orthorhombic PbSr2Ge2 (#65) / r²SCAN / states at the Fermi level per eV per atom of its element (Sr 4d): 0.27 / states at the Fermi level per eV per atom of its element (Pb 6s): 0.053 / states at the Fermi level per eV per atom of its element (Pb 6p): 0.47 / states at the Fermi level per eV per atom of its element (Ge 4s): 0.019 / states at the Fermi level per eV per atom of its element (Ge 4p): 0.24
trigonal GaSrSiH (#156) / r²SCAN / field gradient Vzz (Sr): 3.31 ×10²¹ V/m² / field gradient's asymmetry (Sr): 0.00 / quadrupole coupling size (Sr): 24.4 MHz / highest NQR line (Sr): 4.06 MHz / field gradient Vzz (Ga): 6.42 ×10²¹ V/m² / field gradient's asymmetry (Ga): 0.00
rhombohedral GaAu6AgBa2 (#166) / r²SCAN / electrons per atom (filled shells, Ga 4s): 1.3 / band centre from the Fermi level (filled shells, Ga 4s): -7.59 eV / electrons per atom (filled shells, Ga 4p): 2.9 / band centre from the Fermi level (filled shells, Ga 4p): -3.51 eV
kalsilite-type FeKSiO4 / r2SCAN+U / magnetic moment: 0.0 μB per atom
hexagonal Al3NiTi2 (#194) / r²SCAN / field gradient Vzz (Ti): -0.94 ×10²¹ V/m² / field gradient's asymmetry (Ti): 0.00 / quadrupole coupling size (Ti): 5.62 MHz / highest NQR line (Ti): 1.20 MHz / field gradient Vzz (Ni): 1.10 ×10²¹ V/m² / field gradient's asymmetry (Ni): 0.00
Sn4S5 (I4/m) / r2SCAN+rVV10 / width of hyperbolic range: 0.00 eV / mean interband ε2 from 800 to 2500 nm: 11
Mg6In8Ga (R-3) / r²SCAN / bulk modulus: 42 GPa
orthorhombic BiIn2Au2 (#36) / r²SCAN / electrons per atom (filled shells, Bi 6s): 1.9 / band centre from the Fermi level (filled shells, Bi 6s): -10.91 eV / electrons per atom (filled shells, Bi 6p): 3.0 / band centre from the Fermi level (filled shells, Bi 6p): -3.18 eV